Relaxed structures from a DFT study of Sn on Si's site at the Si core of the Frank partial of vacancy type in SiC (P63mc)

They can include metastable forms and reference structures, such as a clean host or a free molecule. Learned potentials proposed many of the starting structures, and made any amorphous part.

The defect in the dipole's cell (C360Si359Sn, charge -2), relaxed in r2SCAN:
720
Lattice="15.9459 -19.0004 0.0069 16.0182 19.0004 0.1043 0 0 12.3107" pbc="T T T"
Si 19.474 -8.432 0.045
C 14.196 -6.484 0.045
Si 24.8 -8.034 0.065
C 19.48 -6.547 0.062
Si 15.982 -5.926 0.06
Si 21.236 -5.862 0.067
C 16.027 -4.058 0.089
C 21.246 -4.003 0.081
C 10.708 -3.706 0.061
Si 17.793 -3.434 0.09
Si 12.548 -3.334 0.091
Si 22.983 -3.311 0.073
C 17.861 -1.564 0.115
Si 16.126 -0.932 0.132
Si 21.326 -0.9 0.109
Si 19.493 1.547 0.142
C 8.985 2.865 0.114
C 14.285 3.411 0.144
C 19.476 3.423 0.118
Si 10.73 3.747 0.144
Si 21.244 3.978 0.111
Si 16.027 4.055 0.128
C 10.687 5.606 0.109
Si 7.118 5.748 0.064
C 21.272 5.849 0.095
C 16.007 5.93 0.107
Si 12.457 6.376 0.109
Si 17.772 6.567 0.099
C 7.128 7.655 0.063
C 12.468 8.254 0.092
C 17.768 8.461 0.084
Si 10.661 8.685 0.084
Si 15.993 9.075 0.085
C 10.664 10.565 0.068
C 12.686 -1.509 0.167
Si 10.977 -0.868 0.222
C 28.177 -0.367 0.194
C 16.103 0.932 0.152
C 21.187 0.916 0.161
Si 14.377 1.551 0.181
C 11.036 0.92 0.278
Si 9.218 1.024 0.389
Si 6.355 0.229 1.224
C 7.999 -3.318 1.407
Si 4.46 -2.308 1.425
C 4.497 -0.359 1.353
C 16.79 -16.755 1.485
C 18.622 -14.2 1.525
C 13.238 -14.034 1.516
Si 15.032 -13.488 1.523
Si 20.407 -13.517 1.549
C 15.046 -11.567 1.546
C 9.731 -11.088 1.529
Si 13.288 -10.818 1.542
C 7.946 -8.385 1.506
Si 11.515 -8.145 1.541
C 6.167 -5.676 1.48
Si 7.971 -5.226 1.464
C 2.635 -2.906 1.456
Si 0.804 0.319 1.454
C 25.285 0.466 1.546
C 6.349 2.285 1.48
Si 2.665 2.877 1.478
C 20.404 -11.588 1.574
Si 18.609 -10.995 1.563
C 18.599 -9.096 1.579
C 13.268 -8.924 1.556
C 23.926 -8.746 1.602
Si 16.831 -8.454 1.575
Si 22.12 -8.302 1.594
C 16.843 -6.566 1.596
C 22.118 -6.438 1.604
C 11.52 -6.262 1.555
Si 18.61 -5.933 1.604
Si 13.34 -5.829 1.586
Si 23.867 -5.704 1.605
C 18.641 -4.065 1.625
C 13.396 -3.98 1.626
C 23.843 -3.891 1.607
Si 15.181 -3.415 1.633
Si 20.393 -3.4 1.624
Si 9.817 -3.01 1.603
Si 25.487 -2.951 1.603
C 29.133 -2.965 1.611
C 20.472 -1.547 1.647
Si 24.209 -1.068 1.593
C 30.934 -0.313 1.589
Si 27.197 0.507 1.617
C 27.374 2.521 1.597
Si 29.186 3.022 1.601
Si 8.036 3.309 1.628
C 22.091 3.353 1.642
Si 23.878 3.793 1.612
C 8.029 5.219 1.615
C 23.932 5.651 1.617
C 18.637 5.93 1.64
Si 25.751 6.011 1.626
Si 9.777 6.1 1.64
Si 15.125 6.535 1.644
Si 20.418 6.498 1.633
C 9.798 7.982 1.625
Si 7.983 8.378 1.605
C 15.123 8.421 1.628
C 20.417 8.387 1.62
Si 23.993 8.721 1.618
Si 13.33 8.942 1.627
Si 18.658 9.071 1.62
C 13.32 10.84 1.611
C 18.644 10.972 1.607
Si 11.511 11.305 1.606
Si 22.204 11.411 1.604
Si 16.861 11.628 1.607
C 11.499 13.217 1.6
C 16.847 13.55 1.593
Si 13.227 14.079 1.604
Si 18.642 14.169 1.584
Si 14.986 16.746 1.585
C 15.27 -1.552 1.671
Si 13.546 -0.913 1.703
Si 18.721 -0.932 1.657
C 13.556 0.928 1.732
C 18.655 0.928 1.682
Si 22.185 1.48 1.67
Si 16.937 1.561 1.689
C 11.673 3.323 1.694
C 16.884 3.44 1.669
Si 13.406 3.99 1.68
Si 18.638 4.05 1.658
C 13.369 5.842 1.651
C 9.947 -1.178 1.79
Si 11.821 1.508 1.792
C 8.761 -0.07 2.038
C 7.282 -0.562 2.608
Si 7.182 -2.512 2.901
Si 3.572 0.303 2.929
C 14.051 -16.693 3.031
Si 15.875 -16.101 3.03
Si 8.848 -7.85 3.045
C 8.834 -5.949 3.021
Si 5.315 -4.951 3.012
C 5.349 -3.005 2.973
C 1.736 -0.328 2.976
C 3.591 2.237 3.007
Si 5.404 2.908 3.029
C 15.918 -14.172 3.057
Si 17.714 -13.556 3.068
Si 12.384 -13.295 3.059
C 17.72 -11.636 3.095
C 12.389 -11.377 3.077
Si 15.944 -10.968 3.09
Si 21.266 -10.883 3.121
Si 10.638 -10.567 3.069
C 15.937 -9.071 3.107
C 21.253 -8.996 3.127
C 10.603 -8.672 3.075
Si 14.179 -8.363 3.101
Si 19.475 -8.432 3.123
Si 24.8 -8.035 3.143
C 14.196 -6.485 3.123
C 19.481 -6.546 3.14
C 24.802 -6.168 3.143
Si 15.982 -5.926 3.137
Si 21.237 -5.86 3.144
Si 10.662 -5.57 3.094
Si 26.522 -5.253 3.144
C 10.708 -3.706 3.139
Si 22.991 -3.306 3.146
C 26.493 -3.328 3.142
Si 28.169 -2.333 3.138
C 23.148 -1.423 3.143
C 28.093 -0.276 3.142
Si 29.974 0.348 3.123
Si 24.463 1.26 3.097
C 24.715 3.104 3.137
Si 26.544 3.32 3.142
C 5.385 4.872 3.08
Si 7.118 5.748 3.142
C 7.128 7.655 3.141
C 10.664 10.564 3.146
C 21.306 10.844 3.145
C 15.978 10.976 3.149
Si 14.179 11.547 3.149
Si 19.542 11.581 3.143
C 14.157 13.481 3.14
C 19.533 13.503 3.125
Si 15.935 14.181 3.132
C 15.918 16.108 3.12
Si 17.737 16.747 3.1
C 16.027 -4.058 3.167
C 21.251 -4 3.158
Si 17.793 -3.434 3.168
Si 12.548 -3.334 3.169
C 17.862 -1.565 3.195
C 12.685 -1.509 3.245
Si 16.127 -0.933 3.211
Si 21.349 -0.898 3.179
C 16.105 0.931 3.233
C 21.246 0.92 3.22
Si 19.528 1.542 3.211
C 8.985 2.865 3.192
C 14.285 3.411 3.222
C 19.486 3.419 3.194
Si 10.73 3.747 3.222
Si 21.256 3.965 3.184
Si 16.028 4.055 3.206
C 26.609 5.257 3.158
C 10.686 5.606 3.187
C 21.276 5.841 3.171
C 16.007 5.93 3.185
Si 23.075 6.322 3.157
Si 12.457 6.376 3.186
Si 17.772 6.566 3.177
C 23.076 8.204 3.156
C 12.468 8.253 3.169
C 17.768 8.46 3.162
Si 10.661 8.685 3.162
Si 21.322 8.949 3.156
Si 15.994 9.074 3.163
Si 10.977 -0.868 3.299
Si 14.378 1.551 3.26
C 11.035 0.92 3.356
Si 9.218 1.024 3.467
Si 6.356 0.229 4.302
C 4.501 -0.358 4.431
Si 7.971 -5.226 4.542
C 7.999 -3.318 4.484
C 2.638 -2.906 4.534
Si 4.462 -2.308 4.503
Si 0.799 0.32 4.525
C 16.79 -16.755 4.563
C 18.621 -14.2 4.603
C 13.24 -14.033 4.594
Si 15.033 -13.488 4.601
Si 20.407 -13.517 4.627
C 15.046 -11.567 4.624
C 9.733 -11.094 4.604
Si 18.609 -10.995 4.64
Si 13.288 -10.819 4.619
C 13.268 -8.925 4.633
C 7.947 -8.386 4.583
Si 11.516 -8.144 4.619
C 11.52 -6.261 4.633
C 6.167 -5.676 4.558
C 25.318 0.459 4.624
C 6.35 2.286 4.558
Si 2.666 2.877 4.556
C 20.403 -11.588 4.651
C 18.599 -9.096 4.656
C 23.926 -8.747 4.68
Si 16.831 -8.454 4.652
Si 22.12 -8.302 4.671
C 16.844 -6.566 4.673
C 22.119 -6.437 4.682
Si 18.611 -5.933 4.681
Si 13.34 -5.829 4.664
Si 23.868 -5.703 4.682
C 18.644 -4.063 4.702
C 13.395 -3.98 4.704
C 23.844 -3.889 4.684
Si 15.181 -3.415 4.71
Si 20.398 -3.397 4.7
Si 9.817 -3.01 4.681
Si 25.489 -2.953 4.682
C 29.123 -2.944 4.671
C 15.268 -1.553 4.749
C 20.484 -1.543 4.72
Si 24.222 -1.066 4.67
Si 18.73 -0.932 4.731
C 30.915 -0.311 4.652
Si 27.206 0.523 4.654
C 27.38 2.526 4.677
Si 29.19 3.025 4.679
Si 8.036 3.309 4.706
C 22.102 3.348 4.721
C 16.888 3.439 4.745
Si 23.888 3.788 4.682
Si 18.643 4.047 4.732
C 8.029 5.219 4.693
C 23.936 5.647 4.69
C 13.368 5.842 4.729
C 18.639 5.928 4.716
Si 25.757 6 4.697
Si 9.777 6.1 4.718
Si 15.125 6.535 4.722
Si 20.419 6.495 4.707
C 9.798 7.982 4.703
Si 7.983 8.377 4.682
C 15.123 8.421 4.705
C 20.418 8.385 4.696
Si 23.994 8.719 4.694
Si 13.329 8.94 4.705
Si 18.658 9.07 4.698
C 13.32 10.837 4.689
C 18.645 10.971 4.685
Si 11.511 11.304 4.684
Si 22.204 11.411 4.682
Si 16.863 11.627 4.684
C 11.499 13.217 4.676
C 16.85 13.548 4.67
Si 13.224 14.084 4.673
Si 18.644 14.169 4.661
Si 14.982 16.75 4.656
Si 13.545 -0.913 4.781
C 13.555 0.928 4.81
C 18.677 0.928 4.754
Si 22.217 1.477 4.767
Si 16.951 1.561 4.763
C 11.673 3.323 4.771
Si 13.405 3.99 4.757
C 9.947 -1.178 4.868
Si 11.82 1.508 4.869
C 8.761 -0.07 5.116
C 7.283 -0.562 5.686
Si 7.182 -2.512 5.979
C 1.736 -0.328 6.047
Si 3.572 0.303 6.004
C 14.051 -16.693 6.109
Si 15.875 -16.101 6.109
C 15.918 -14.172 6.136
Si 17.714 -13.556 6.146
Si 12.384 -13.295 6.137
Si 10.638 -10.566 6.144
Si 8.848 -7.85 6.122
C 8.834 -5.949 6.099
Si 5.315 -4.951 6.09
C 5.349 -3.005 6.051
Si 24.476 1.259 6.124
C 3.591 2.237 6.085
Si 5.404 2.908 6.106
C 17.72 -11.636 6.172
C 12.389 -11.377 6.155
Si 15.944 -10.968 6.168
Si 21.266 -10.883 6.198
C 15.937 -9.071 6.185
C 21.253 -8.997 6.205
C 10.603 -8.672 6.151
Si 14.179 -8.363 6.178
Si 19.475 -8.432 6.2
Si 24.8 -8.036 6.22
C 14.196 -6.485 6.2
C 19.481 -6.546 6.218
C 24.803 -6.169 6.22
Si 15.982 -5.926 6.214
Si 21.237 -5.86 6.222
Si 10.662 -5.571 6.171
Si 26.522 -5.254 6.221
C 16.028 -4.058 6.243
C 21.251 -4 6.235
C 10.708 -3.706 6.216
Si 17.794 -3.434 6.244
Si 12.547 -3.334 6.247
Si 22.992 -3.308 6.223
C 26.494 -3.329 6.219
Si 28.17 -2.335 6.205
C 23.151 -1.423 6.219
C 28.096 -0.276 6.172
Si 29.975 0.348 6.191
C 24.715 3.103 6.215
Si 26.546 3.321 6.221
C 5.385 4.872 6.158
C 26.609 5.256 6.235
Si 7.118 5.748 6.219
C 21.276 5.841 6.245
Si 23.075 6.323 6.229
C 7.129 7.655 6.219
C 23.076 8.204 6.232
C 12.468 8.253 6.247
C 17.769 8.46 6.239
Si 10.661 8.685 6.24
Si 21.322 8.949 6.232
Si 15.994 9.074 6.24
C 10.665 10.564 6.223
C 21.306 10.844 6.222
C 15.978 10.975 6.226
Si 14.179 11.547 6.223
Si 19.542 11.581 6.22
C 14.157 13.481 6.209
C 19.533 13.503 6.204
Si 15.935 14.18 6.206
C 15.918 16.108 6.19
Si 17.737 16.747 6.175
C 17.863 -1.564 6.267
C 12.685 -1.509 6.323
Si 16.128 -0.933 6.285
Si 21.352 -0.899 6.261
C 16.108 0.931 6.304
C 21.259 0.921 6.309
Si 19.535 1.542 6.293
Si 14.38 1.551 6.335
C 8.985 2.865 6.27
C 14.286 3.411 6.298
C 19.488 3.419 6.271
Si 10.729 3.747 6.299
Si 21.257 3.966 6.258
Si 16.029 4.055 6.282
C 10.686 5.606 6.264
C 16.007 5.929 6.262
Si 12.457 6.376 6.264
Si 17.772 6.565 6.253
Si 10.976 -0.868 6.377
C 11.035 0.92 6.434
Si 9.217 1.024 6.545
Si 6.355 0.229 7.38
C 4.497 -0.359 7.509
C 16.79 -16.755 7.64
C 6.167 -5.676 7.636
Si 7.971 -5.226 7.62
C 7.999 -3.319 7.562
C 2.635 -2.906 7.611
Si 4.46 -2.308 7.58
Si 0.804 0.319 7.596
C 6.349 2.285 7.636
Si 2.665 2.877 7.633
C 18.622 -14.2 7.68
C 13.238 -14.033 7.673
Si 15.033 -13.488 7.679
Si 20.407 -13.517 7.704
C 15.046 -11.567 7.702
C 20.404 -11.588 7.729
C 9.731 -11.087 7.679
Si 18.609 -10.995 7.717
Si 13.288 -10.818 7.697
C 18.599 -9.096 7.733
C 13.268 -8.924 7.711
Si 16.831 -8.454 7.729
C 7.946 -8.385 7.661
Si 22.12 -8.302 7.749
Si 11.515 -8.144 7.696
C 11.52 -6.262 7.711
Si 13.34 -5.829 7.741
C 29.134 -2.966 7.732
Si 24.214 -1.077 7.749
C 30.934 -0.314 7.716
C 25.294 0.459 7.696
Si 27.207 0.506 7.691
C 16.847 13.55 7.748
Si 13.227 14.078 7.743
Si 18.642 14.169 7.739
Si 14.987 16.745 7.726
C 23.926 -8.746 7.758
C 16.844 -6.566 7.751
C 22.118 -6.438 7.759
Si 18.611 -5.933 7.758
Si 23.868 -5.706 7.759
C 18.642 -4.064 7.779
C 13.396 -3.98 7.781
C 23.844 -3.893 7.761
Si 15.181 -3.415 7.787
Si 20.394 -3.399 7.777
Si 9.817 -3.011 7.759
Si 25.49 -2.958 7.761
C 15.269 -1.552 7.825
C 20.475 -1.544 7.794
Si 18.724 -0.932 7.806
C 18.669 0.929 7.827
Si 16.945 1.561 7.837
C 27.375 2.52 7.759
Si 29.187 3.023 7.758
Si 8.035 3.309 7.784
C 11.673 3.323 7.849
C 16.887 3.44 7.821
C 22.092 3.356 7.803
Si 23.879 3.797 7.755
Si 13.406 3.99 7.834
Si 18.641 4.049 7.808
C 8.029 5.219 7.77
C 23.933 5.653 7.763
C 13.369 5.842 7.806
C 18.638 5.929 7.793
Si 25.752 6.013 7.769
Si 9.777 6.1 7.796
Si 15.126 6.535 7.799
Si 20.419 6.498 7.783
C 9.798 7.982 7.781
Si 7.983 8.378 7.76
C 15.123 8.421 7.783
C 20.418 8.387 7.773
Si 23.993 8.721 7.771
Si 13.33 8.942 7.782
Si 18.658 9.071 7.775
C 13.32 10.84 7.766
C 18.644 10.972 7.762
Si 11.511 11.304 7.761
Si 22.204 11.411 7.76
Si 16.861 11.628 7.762
C 11.499 13.217 7.753
C 9.947 -1.178 7.946
Si 13.546 -0.913 7.857
C 13.555 0.928 7.885
Si 11.821 1.508 7.946
Si 22.182 1.491 7.883
C 8.76 -0.07 8.194
C 7.282 -0.562 8.764
C 5.348 -3.005 9.129
Si 7.181 -2.512 9.057
C 28.178 -0.368 9.121
C 1.729 -0.328 9.128
Si 3.569 0.303 9.083
C 14.043 -16.698 9.188
Si 15.872 -16.102 9.186
C 15.919 -14.172 9.213
Si 17.714 -13.557 9.223
Si 12.383 -13.288 9.214
C 17.721 -11.636 9.25
C 12.389 -11.373 9.232
Si 15.946 -10.965 9.245
Si 10.636 -10.567 9.223
C 10.602 -8.672 9.23
Si 8.848 -7.85 9.2
C 8.834 -5.949 9.177
Si 10.661 -5.571 9.249
Si 5.315 -4.951 9.167
Si 29.99 0.332 9.248
Si 24.397 1.288 9.155
C 3.59 2.236 9.163
Si 5.404 2.908 9.184
C 5.385 4.872 9.236
Si 21.266 -10.883 9.276
C 15.938 -9.07 9.262
C 21.253 -8.996 9.283
Si 14.179 -8.362 9.256
Si 19.474 -8.433 9.278
Si 24.8 -8.034 9.299
C 14.196 -6.484 9.278
C 19.479 -6.548 9.295
C 24.803 -6.167 9.299
Si 15.982 -5.926 9.292
Si 21.235 -5.863 9.299
Si 26.523 -5.252 9.299
C 16.027 -4.058 9.321
C 21.246 -4.004 9.312
C 10.708 -3.706 9.294
Si 17.793 -3.434 9.322
Si 12.548 -3.334 9.324
Si 22.984 -3.315 9.296
C 26.498 -3.326 9.296
Si 28.19 -2.354 9.257
C 17.862 -1.564 9.345
C 23.121 -1.436 9.285
Si 21.333 -0.902 9.336
C 8.985 2.865 9.347
C 24.697 3.113 9.285
C 19.479 3.422 9.348
Si 26.531 3.361 9.288
Si 21.245 3.978 9.339
C 26.6 5.279 9.302
C 10.687 5.606 9.342
Si 7.118 5.748 9.297
C 21.273 5.848 9.323
C 16.007 5.93 9.339
Si 23.075 6.322 9.309
Si 12.457 6.376 9.342
Si 17.772 6.566 9.331
C 7.128 7.655 9.296
C 23.077 8.204 9.31
C 12.468 8.254 9.325
C 17.768 8.461 9.316
Si 10.661 8.685 9.317
Si 21.322 8.949 9.31
Si 15.994 9.075 9.318
C 10.665 10.565 9.301
C 21.305 10.844 9.3
C 15.977 10.977 9.304
Si 14.177 11.551 9.303
Si 19.541 11.581 9.298
C 14.153 13.487 9.29
C 19.532 13.503 9.281
Si 15.933 14.183 9.285
C 15.914 16.11 9.271
Si 17.733 16.747 9.254
C 12.686 -1.509 9.4
Si 16.127 -0.932 9.363
C 16.104 0.932 9.38
C 21.22 0.919 9.392
Si 19.51 1.546 9.371
Si 14.378 1.551 9.411
C 14.285 3.411 9.376
Si 10.73 3.747 9.377
Si 16.028 4.055 9.359
Si 10.977 -0.868 9.454
C 11.036 0.92 9.511
Si 9.218 1.024 9.622
Si 6.354 0.229 10.457
C 7.999 -3.318 10.64
C 4.497 -0.359 10.586
C 16.788 -16.756 10.718
C 13.251 -14.012 10.75
C 7.946 -8.386 10.739
C 6.167 -5.676 10.713
Si 7.971 -5.226 10.698
C 2.634 -2.905 10.689
Si 4.459 -2.308 10.658
Si 0.793 0.319 10.68
C 6.349 2.285 10.713
Si 2.664 2.876 10.711
C 18.621 -14.2 10.758
Si 15.039 -13.477 10.756
Si 20.407 -13.518 10.782
C 15.051 -11.559 10.78
C 20.403 -11.588 10.807
C 9.73 -11.09 10.759
Si 18.609 -10.995 10.795
Si 13.289 -10.817 10.775
C 18.599 -9.096 10.811
C 13.268 -8.924 10.789
C 23.926 -8.746 10.835
Si 16.831 -8.454 10.807
Si 22.12 -8.301 10.827
Si 11.515 -8.144 10.774
C 16.843 -6.566 10.829
C 22.119 -6.436 10.837
C 11.52 -6.261 10.788
Si 18.61 -5.934 10.836
Si 13.34 -5.829 10.819
Si 23.868 -5.7 10.838
C 23.844 -3.884 10.84
Si 9.817 -3.011 10.836
Si 25.493 -2.939 10.838
C 29.121 -2.942 10.827
Si 24.141 -1.093 10.827
C 30.908 -0.314 10.808
C 25.023 0.509 10.77
Sn 27.143 0.486 10.811
C 27.369 2.691 10.835
Si 29.192 3.054 10.835
Si 23.869 3.784 10.841
C 8.029 5.219 10.848
C 23.93 5.646 10.845
Si 7.983 8.378 10.838
C 13.32 10.84 10.844
C 18.644 10.972 10.84
Si 11.511 11.305 10.839
Si 22.204 11.411 10.837
Si 16.861 11.629 10.84
C 11.498 13.218 10.832
C 16.846 13.55 10.826
Si 13.222 14.087 10.829
Si 18.642 14.17 10.817
Si 14.98 16.748 10.811
C 18.641 -4.065 10.857
C 13.396 -3.98 10.859
Si 15.181 -3.415 10.865
Si 20.393 -3.401 10.856
C 15.27 -1.552 10.903
C 20.472 -1.547 10.875
Si 13.546 -0.913 10.935
Si 18.719 -0.932 10.886
C 18.654 0.929 10.907
Si 16.936 1.562 10.917
Si 8.036 3.309 10.861
C 11.673 3.323 10.926
C 16.884 3.44 10.9
C 22.074 3.367 10.881
Si 13.406 3.991 10.912
Si 18.637 4.051 10.888
C 13.369 5.842 10.884
C 18.637 5.931 10.872
Si 25.748 6.008 10.854
Si 9.777 6.1 10.873
Si 15.126 6.535 10.877
Si 20.418 6.499 10.863
C 9.798 7.983 10.858
C 15.123 8.422 10.86
C 20.417 8.388 10.852
Si 23.993 8.72 10.85
Si 13.33 8.942 10.86
Si 18.658 9.071 10.853
C 9.947 -1.178 11.024
C 13.556 0.928 10.963
Si 11.821 1.508 11.023
Si 22.119 1.502 10.965
C 8.761 -0.07 11.271
C 7.282 -0.562 11.841
Si 7.181 -2.512 12.134
Si 5.315 -4.951 12.245
C 5.349 -3.005 12.206
C 1.729 -0.328 12.206
Si 3.569 0.303 12.16
C 3.59 2.236 12.24
C 14.043 -16.697 12.264
Si 15.872 -16.102 12.263
C 15.918 -14.172 12.29
Si 17.714 -13.557 12.301
Si 12.382 -13.289 12.293
C 17.721 -11.636 12.328
C 12.389 -11.373 12.31
Si 15.946 -10.965 12.324
Si 10.636 -10.567 12.302
C 15.938 -9.07 12.341
C 10.602 -8.672 12.307
Si 14.179 -8.362 12.334
Si 8.848 -7.85 12.278
C 8.834 -5.949 12.254
Si 10.662 -5.571 12.327
Si 5.404 2.908 12.262
C 5.385 4.872 12.313
Si 17.733 16.747 12.332
Si 21.266 -10.883 12.354
C 21.253 -8.996 12.36
C 24.803 -6.167 12.376
Si 26.522 -5.252 12.378
C 26.498 -3.326 12.378
Si 28.189 -2.353 12.396
C 23.118 -1.429 12.386
Si 29.989 0.333 12.377
Si 24.348 1.29 12.36
C 24.697 3.114 12.376
Si 26.527 3.358 12.388
C 26.6 5.277 12.401
Si 23.074 6.321 12.389
C 23.076 8.204 12.389
Si 21.322 8.949 12.389
C 21.305 10.844 12.378
C 15.977 10.977 12.382
Si 14.177 11.551 12.38
Si 19.541 11.581 12.376
C 14.153 13.488 12.37
C 19.532 13.503 12.359
Si 15.933 14.183 12.364
C 15.914 16.11 12.35
